DFT results

formula  space group  system  method  remark  result
B2 RhIn  -  Ag-for-In substitution, site fraction 1/16  rVV10  -  electronic DOS in a window of about ±0.4 eV centered on the Fermi energy 0.431 states/eV per atom
In2Au4SbBi  I4/mmm  neutral Au-on-Sb antisite, 32-atom cell  r2SCAN  -  electronic DOS in a window of about ±0.4 eV centered on the Fermi energy 0.397 states/eV per atom
MgTi<sub>5</sub>Ni<sub>6</sub>  C2/m  Hf-for-Ti substitution (site 2 of 3), site fraction 1/10  rVV10  -  electronic DOS in a window of about ±0.4 eV centered on the Fermi energy 1.036 states/eV per atom
ditantalum silicide  I4/mcm  Ni-for-Ta substitution, site fraction 1/16  SOGGA11  -  electronic DOS in a window of about ±0.4 eV centered on the Fermi energy 0.588 states/eV per atom
V<sub>2</sub>PdAuS<sub>4</sub>  P-3m1  Ta-for-vanadium substitution, site fraction 1/8  PBEsol  -  electronic DOS in a window of about ±0.4 eV centered on the Fermi energy 0.385 states/eV per atom
strontium triarsenide  C2/m  Ge-for-As substitution (6-fold site), x_Ge = 8.33%  HSE06  -  electronic DOS in a window of about ±0.4 eV centered on the Fermi energy 0.114 states/eV per atom
SrFe<sub>2</sub>In<sub>3</sub>  Cmcm  Cu-for-Fe substitution, site fraction 1/8  r2SCAN  not the ground state  electronic DOS in a window of about ±0.4 eV centered on the Fermi energy 0.519 states/eV per atom; spin polarization near the Fermi level -39.26 %; total magnetization of the cell 18.93 Bohr magnetons; maximum site-projected spin moment 2.972 Bohr magnetons
Mg<sub>3</sub>Pd<sub>12</sub>Ga  P4/mmm  Co-for-Pd substitution (site 4 of 5), site fraction 1/24  MS-PBEl  -  electronic DOS in a window of about ±0.4 eV centered on the Fermi energy 0.772 states/eV per atom; spin polarization near the Fermi level -5.85 %; total magnetization of the cell 3.145 Bohr magnetons; maximum site-projected spin moment 2.202 Bohr magnetons
famatinite Cu3SbS4  I-42m  Ta substituting for Sb, 1 in 4  HSE06  -  electronic DOS in a window of about ±0.4 eV centered on the Fermi energy 0.023 states/eV per atom
Sn<sub>4</sub>Si<sub>4</sub>C<sub>3</sub>Ge<sub>5</sub>  P1  -  AM05  -  electronic DOS in a window of about ±0.4 eV centered on the Fermi energy 0.114 states/eV per atom
Ta4Mo3WN4  I4mm  -  PBEsol  -  electronic DOS in a window of about ±0.4 eV centered on the Fermi energy 0.241 states/eV per atom; excess enthalpy over a mechanical mixture of P4/nmm TaMoN and P4/nmm TaWN -0.836 meV per atom
Sr<sub>5</sub>Pt<sub>2</sub>Sn  Fmmm  Zn-for-Pt substitution, site fraction 1/8  PBEsol  -  electronic DOS in a window of about ±0.4 eV centered on the Fermi energy 0.594 states/eV per atom
Sr<sub>2</sub>TiTaO<sub>6</sub>  Fm-3m  neutral Ti-on-Ta antisite, 40-atom host supercell  PBEsol  -  electronic DOS in a window of about ±0.4 eV centered on the Fermi energy 0.184 states/eV per atom
HfZr<sub>3</sub>STe<sub>7</sub>  P3m1  -  HSE06+D3(BJ)  -  electronic DOS in a window of about ±0.4 eV centered on the Fermi energy 0.145 states/eV per atom
BaMoSbO<sub>6</sub>  P312  neutral Ba self-interstitial, 27-atom host supercell  SCAN+rVV10  -  electronic DOS in a window of about ±0.4 eV centered on the Fermi energy 0.277 states/eV per atom
La<sub>5</sub>GaSe<sub>4</sub>  I4/m  -  rev-vdW-DF2  -  electronic DOS in a window of about ±0.4 eV centered on the Fermi energy 0.435 states/eV per atom